Calculated properties

Task: estimate the r²SCAN+rVV10 result for trigonal F$_6$Li$_2$Zr.
Answer: net magnetization 0.00 μB/atom

Task: estimate the r²SCAN+rVV10 result for RaCu2ThSe4 in C2/m.
Answer: density 7.00 g cm⁻³, ΔE vs. competing phases 19 meV/atom and cohesive energy (E$_{coh}$) 4.81 eV/atom

Q: What does r²SCAN+rVV10 give for NaCl-type AsGd (remark: the magnetic order is undecided)?
A: The highest magnetic moment on any atom is 7.03 Bohr magnetons, the μ$_{0M}$ is 0.00 T, the absolute spin polarisation at the Fermi level is 0.0 % and the energy by which FM order is favored over the best competing order is -3.9 meV per magnetic atom.

Experimentally, TlF (Pbcm) has a density of 8.23 g/cm³ (277 K).
Q: What does HSE give for TlF in Pbcm?
A: The theoretical direct band gap is 4.49 eV and the density is 7.34 g cm⁻³.

Task: estimate the GGA-PBE result for Ta2Nb3Si2B in Ima2.
Answer: density 9.68 g cm⁻³, ΔE vs. competing phases 20 meV/atom, cohesive energy (E$_{coh}$) 7.24 eV/atom and Fermi-level density of states 0.21 per eV per atom

Q: What does an optimally tuned hybrid (PBE-based) give for cubic MoNa$_2$O$_4$?
A: The SR exact-exchange weight from optimal tuning is 24.3 % and the WF spread Ω for the orbital used to tune the hybrid is 1.06 Å².

Q: What does r²SCAN+rVV10 give for FK$_2$Ni$_2$Te$_2$ in No. 139?
A: The density is 4.78 g cm⁻³, the ΔE vs. competing phases is 349 meV/atom, the cohesive energy (E$_{coh}$) is 3.38 eV/atom and the Fermi-level density of states is 0.17 per eV per atom.

Q: What does rev-vdW-DF2 give for TlCdO2F in R-3m?
A: The net magnetization is 0.00 μB/atom.

Q: What does r²SCAN give for Mn$_2$Si$_2$U in No. 139?
A: The ΔH$_f$ is -0.47 eV/atom.

Task: estimate the HSE result for I$_4$Na$_2$Pb in No. 139.
Answer: theoretical energy band gap 2.44 eV

Task: estimate the r²SCAN result for AcNaO$_6$Ti$_2$ in No. 225.
Answer: theoretical direct band gap 2.22 eV

Q: What does r²SCAN give for ScNi4In in F-43m?
A: The net magnetization is 0.00 μB/atom.

Q: What does r²SCAN+rVV10 give for BF$_7$MgSr in No. 11?
A: The rigidity modulus is 26 GPa and the Young's modulus of elasticity is 71 GPa.

Q: What does GGA-PBE give for B$_2$GeMg$_2$Rh$_5$ in No. 127?
A: The net magnetization is 0.00 μB/atom.

Q: What does r²SCAN+U give for CeZnF6 in R-3?
A: The B$_0$ is 11 GPa.

Task: estimate the r²SCAN result for Bi$_2$Mg$_2$Sr in No. 164.
Answer: atomic volume 32.0 Å³/atom

Q: What does r²SCAN+U give for CaNiO$_6$Si$_2$ in No. 15?
A: The highest magnetic moment on any atom is 1.73 Bohr magnetons, the μ$_{0M}$ is 0.00 T and the energy by which FM order is favored over the best competing order is -2 meV per magnetic atom.

Q: What does r²SCAN give for CeOF<sub>2</sub> in No. 62?
A: The B$_0$ is 62 GPa.

Q: What does HSE give for HgKTaTe$_4$ in No. 23?
A: The theoretical energy band gap is 1.99 eV.

Task: estimate the r²SCAN+rVV10 result for B$_2$F$_8$Mg in No. 164.
Answer: net magnetization 0.00 μB/atom

Task: estimate the r²SCAN+rVV10 result for C$_2$KPtRb in No. 11.
Answer: theoretical energy band gap 1.14 eV

Q: What does GGA-PBE give for As$_2$Ta in No. 12?
A: The ΔH$_f$ is -0.47 eV/atom.

Task: estimate the r²SCAN+rVV10 result for MnO$_4$Sb in No. 65.
Answer: density 5.95 g cm⁻³, ΔE vs. competing phases -14 meV/atom and cohesive energy (E$_{coh}$) 4.79 eV/atom

Q: What does GGA-PBE give for Pd3Ga in Pm-3m?
A: The net magnetization is 0.00 μB/atom.

Q: What does r²SCAN give for half-Heusler AsHfRh?
A: The net magnetization is 0.00 μB/atom.

Task: estimate the HSE result for CsHSe in No. 160.
Answer: theoretical energy band gap 3.71 eV

Task: estimate the r²SCAN result for CoCu$_2$O$_2$S$_2$Sr$_2$ in No. 139.
Answer: ΔH$_f$ -1.55 eV/atom

Q: What does r²SCAN+U give for GdAlWO6 in P312?
A: The atomic volume is 12.0 Å³/atom.

Q: What does r²SCAN give for Cd$_2$Ir in No. 63?
A: The net magnetization is 0.00 μB/atom.

Task: estimate the HSE result for Co$_2$O$_9$Pr$_4$ in No. 3 (remark: 4f levels left out).
Answer: E$_g$ (HSE06) 2.64 eV

Task: estimate the r²SCAN result for B$_2$C$_3$Cr$_2$V$_3$ in No. 65.
Answer: net magnetization 0.00 μB/atom

Task: estimate the r²SCAN result for Na2PdC2 in P-3m1.
Answer: atomic volume 17.8 Å³/atom